First-principles data

A Fe-on-Hf substitution in hexagonal hafnium diboride (substituted fraction x = 1/8) was studied in PET-OMat-S (machine-learned potential), where its substitution energy equals 3.68 eV.

Ge substituting for In (site 4 of 5) in In7GaP6Sb2 (Cm) (1 in 14) was studied in DFT (r2SCAN) (remark: doubtful), where its substitution energy equals 1.37 eV.

A Ga-on-Zn substitution in ZnPd₄Sc₂Y (R3̄m) (substituted fraction x = 1/4) was studied in MACE-MPA-0 (machine-learned potential), where its substitution energy equals -0.33 eV.

Within DFT (PBEsol), Zn substituting for Al (next to 1 As and 3 P) in Ga3Al3P5As (P2) (1 in 6) is found to have a substitution energy of 1.29 eV.